| Formula | Symmetry | Case | Functional | Remark | ΔEB(Nb 3d) relative to Nb_Mo (q = -1) [eV] | Initial-state term of ΔEB(Nb 3d) (reference: Nb on the Mo site, defect charge -1) [eV] | Final-state component of the Nb 3d CLS (vs. Nb_Mo with q = -1) [eV] |
|---|---|---|---|---|---|---|---|
| 2H-MoS2 | P63/mmc | N on S's site next to Nb on Mo's site, 2H polytype, at the measured lattice, charge 0, atom: Nb with 1 N at 2.02 Å and 5 S at 2.46 to 2.49 Å, part of the defect | r2SCAN ΔSCF | such values missed their lab check, which had only other elements | 0.43 | 0.46 | -0.03 |